Q: What does PBEsol+U+V give for Sc7V9O24 (P1) (element: V)?
A: The mean U by linear response is 5.93 eV, the mean V to the ligands by linear response is 1.05 eV and the d share of the valence-band top by PBEsol+U+V is 49 %.

Q: What does PBEsol+U+V give for Li2VSiO5 (P4/nmm) (element: V)?
A: The mean U by linear response is 6.09 eV, the mean V to the ligands by linear response is 1.37 eV and the d share of the valence-band top by PBEsol+U+V is 0.00 %.